monoclinic gallia, Li_Ga–Liᵢ complex by HSE06 → (+/0) CTL above the VBM 0.99 eV, (+/0) CTL below the CBM 3.20 eV, (0/-) CTL above the VBM 1.01 eV, (0/-) CTL below the CBM 3.17 eV
CrNiAs2 in Pnnm, (100) surface, ending in As over CrNi, As, As, CrNi, As, As, CrNi, As and As and, on the other side, ending in As over CrNi, As, As, CrNi and As by r2SCAN → mean specific surface energy 1.35 J/m^2, average tensile surface stress (τ11 + τ22)/2 1.2 N/m
Cd4ZnTe5 in R3m, Te vacancy, site 3a at 0 0 0.15 by r2SCAN+rVV10 with HSE06 band edges (remark: further charges may be stable) → (2+/0) CTL above the VBM 0.82 eV, (2+/0) CTL below the CBM 0.75 eV, (0/-) CTL above the VBM 1.56 eV, (0/-) CTL below the CBM 0.02 eV
monoclinic Al₃N₄Y in Cm, No. 8, point defect Hᵢ, at the chemical potential limit most favorable to the defect by r2SCAN with HSE06 band edges (remark: further charges may be stable) → energy of formation for net charge +1 with the electron chemical potential at the VBM -1.74 eV, energy of formation for net charge -1 with the electron chemical potential at the VBM 4.24 eV
rhombohedral B₆Ba₇O₁₈Sn(10-11) surface in R-3, No. 148, terminated by BO over BaO₂, from the bulk band edges by r2SCAN → EA 1.5 eV
beta-Si3N4 in P63/m, Sb on Si's site by r2SCAN with HSE06 band edges → (+/-) CTL above the VBM 2.87 eV, (+/-) CTL below the CBM 2.90 eV, (-/2-) CTL above the VBM 5.06 eV, (-/2-) CTL below the CBM 0.71 eV, (2-/3-) CTL above the VBM 5.22 eV, (2-/3-) CTL below the CBM 0.55 eV
baddeleyite (zirconium oxide), C_O–Si_Zr complex by HSE06 (remark: the host may rearrange around C_O–Si_Zr(+6); C_O–Si_Zr(+6) may not be converged) → (6+/4+) CTL above the VBM 1.99 eV, (6+/4+) CTL below the CBM 3.22 eV
umbite (K₂ZrSi₃O₉·H₂O), (0 0 1) facet, terminated by H over H, O, a half-occupied layer of O, Si, a half-occupied layer of O, KO and KO, from the bulk band edges by HSE06 → EA 2.3 eV
orthorhombic Fe₅P₃Zr(0 0 1) surface in Pnma, No. 62, terminated by P over Fe and Fe by r2SCAN → workfunction 4.2 eV
tetragonal CaRh₂Si₂ in I4/mmm, No. 139, neutral point defect Vac_Ca, Ca-rich growth conditions by r2SCAN → formation energy before relaxation 3.61 eV, net moment change 0.0 μB
Ti2IBrCl2 in Pmn21 by r2SCAN+U+rVV10 → theoretical monolayer energy gap 2.13 eV, theoretical smallest direct gap of the isolated layer 2.20 eV, theoretical monolayer band gap with spin-orbit coupling 2.11 eV
zinc blende ZnSe, Al_Zn–Vac_Se complex by HSE06 → binding energy for Al_Zn[+] + Vac_Se[2+] ⇌ (Al_Zn-Vac_Se)[3+] (positive = bound) -1.38 eV, binding energy for Al_Zn[+] + Vac_Se[0] ⇌ (Al_Zn-Vac_Se)[+] (positive = bound) -0.06 eV
tetragonal B₄Ir₄Sr(1 3 0) surface in P4₂/n, No. 86, terminated by B over B and Ir by r2SCAN → surface energy 1.5 J/m^2
Ni3Cu in Pm-3m, (110) surface, ending in 2 Ni over NiCu and, on the other side, ending in NiCu over 2 Ni by r2SCAN → mean specific surface energy 2.34 J/m^2, average tensile surface stress (τ11 + τ22)/2 1.7 N/m
diamond-cubic carbon, interstitial As diffusion, 1- charge state by r2SCAN (remark: The program warned of excitonic_instability at the lowest form or on the highest hop, so an electronic state may not be the lowest; At the highest saddle the closed shell isn't the lowest electronic state; If the spin changes on the way, to 2 unpaired electrons, the barrier in r2SCAN could be as low as 7.31 eV; If the spin changes on the way, to 2 unpaired electrons, the barrier in HSE06 could be as low as 7.57 eV) → three-dimensional diffusion barrier 8.02 eV
monoclinic Al₄Se₇Sn in Pc, No. 7, point defect Se_Sn by r2SCAN+rVV10 with HSE06 band edges → emission linewidth at 300 K for electron capture by the -1 charge state 0.55 eV